First-principles data

| crystal | symmetry | case | method | remark | result |
|---|---|---|---|---|---|
| Ru<sub>4</sub>FeIr<sub>4</sub>(101) slab | I4/mmm | 3.4 Å film | PBEsol | - | density of states within about 0.2 eV of the Fermi energy 1.684 states/eV per atom; spin polarisation in the vicinity of the Fermi level -13.19 %; max. atomic spin moment m<sub>s</sub> 2.712 μB |
| LaNi<sub>2</sub>GeN(100) slab | Cmcm | 7.3 Å film | vdW-DF-C09 | - | density of states within about 0.2 eV of the Fermi energy 0.651 states/eV per atom |
| TaCo2Ni | I-4m2 | - | vdW-DF-cx | - | density of states within about 0.2 eV of the Fermi energy 0.925 states/eV per atom; ⟨v<sub>F</sub>⟩ 2.062 10⁵ m/s; spin polarisation in the vicinity of the Fermi level -43.98 %; max. atomic spin moment m<sub>s</sub> 0.738 μB |
| AgInSeTe | R3m | - | BEEF-vdW | - | density of states within about 0.2 eV of the Fermi energy 0.276 states/eV per atom; ⟨v<sub>F</sub>⟩ 3.106 10⁵ m/s |
| YbPdPb | P-62m | (10-10) surface, 20.3 Å film | BEEF-vdW | doubtful | density of states within about 0.2 eV of the Fermi energy 0.500 states/eV per atom |
| Mg5PdAg4 | P4/mmm | (101) surface, 12.7 Å film | HSE06 | - | density of states within about 0.2 eV of the Fermi energy 0.289 states/eV per atom |
| CrGe2 | Pnma | (001) surface, 8.2 Å film | PBEsol | - | density of states within about 0.2 eV of the Fermi energy 0.631 states/eV per atom; spin polarisation in the vicinity of the Fermi level 1.91 %; max. atomic spin moment m<sub>s</sub> 2.744 μB |
| Nb3Si2 | P4/mbm | (101) surface, 6.2 Å film | PBEsol | - | density of states within about 0.2 eV of the Fermi energy 0.724 states/eV per atom |
| Nb<sub>3</sub>VN<sub>4</sub> | P3m1 | - | LDA | - | density of states within about 0.2 eV of the Fermi energy 0.421 states/eV per atom |
| Zr2MoN3 | C2/m | (100) surface, 5.7 Å film | PBEsol | - | density of states within about 0.2 eV of the Fermi energy 0.364 states/eV per atom |
| MgHfBi(100) slab | P4/nmm | 4.3 Å film | PBEsol | - | density of states within about 0.2 eV of the Fermi energy 1.342 states/eV per atom |
| Hf<sub>3</sub>ZrCN<sub>2</sub>(11-20) slab | R3m | 8.0 Å film | r2SCAN+SOC | - | density of states within about 0.2 eV of the Fermi energy 0.483 states/eV per atom |
| rubidium copper trichloride(100) slab | I4/mcm | 7.0 Å film | r²SCAN | doubtful: the k-mesh, or the interpolation on it, may be too coarse | density of states within about 0.2 eV of the Fermi energy 0.059 states/eV per atom |
| tetragonal chromium monoboride(100) slab | - | 5.8 Å film | r²SCAN | doubtful | density of states within about 0.2 eV of the Fermi energy 0.578 states/eV per atom; spin polarisation in the vicinity of the Fermi level 15.12 %; max. atomic spin moment m<sub>s</sub> 2.934 μB |
| Sr3Pd2As3 | Cmcm | (110) surface, 8.1 Å film | rev-vdW-DF2 | - | density of states within about 0.2 eV of the Fermi energy 0.620 states/eV per atom |
| TiPd<sub>3</sub>(100) slab | I4/mmm | 9.7 Å film | LDA | - | density of states within about 0.2 eV of the Fermi energy 0.640 states/eV per atom |
| LaNiCu2 | R3m | (11-20) surface, 6.2 Å film | PBEsol | - | density of states within about 0.2 eV of the Fermi energy 0.565 states/eV per atom |
| NbCoAl(100) slab | Pnma | 12.1 Å film | N12 | - | density of states within about 0.2 eV of the Fermi energy 0.911 states/eV per atom |
| HfNbSn(001) slab | I4/mmm | 22.7 Å film | PBEsol | - | density of states within about 0.2 eV of the Fermi energy 0.523 states/eV per atom |
| CoNi<sub>3</sub>(11-20) slab | P-6m2 | 7.4 Å film | r²SCAN | - | density of states within about 0.2 eV of the Fermi energy 0.940 states/eV per atom; spin polarisation in the vicinity of the Fermi level -65.89 %; max. atomic spin moment m<sub>s</sub> 2.118 μB |
| FePtPdNi(100) slab | I-4m2 | 3.8 Å film | BEEF-vdW | - | density of states within about 0.2 eV of the Fermi energy 1.052 states/eV per atom; spin polarisation in the vicinity of the Fermi level -63.01 %; max. atomic spin moment m<sub>s</sub> 3.183 μB |
| Pd2Bi | Cmc21 | (010) surface, 18.2 Å film | MS-B86bl | - | density of states within about 0.2 eV of the Fermi energy 0.410 states/eV per atom |
| Ru<sub>2</sub>NiCu(110) slab | P4/mmm | 5.4 Å film | vdW-DF3-opt2 | - | density of states within about 0.2 eV of the Fermi energy 1.605 states/eV per atom |
| TaCoCuAl(110) slab | P4mm | 9.9 Å film | HSE06 | - | density of states within about 0.2 eV of the Fermi energy 0.440 states/eV per atom |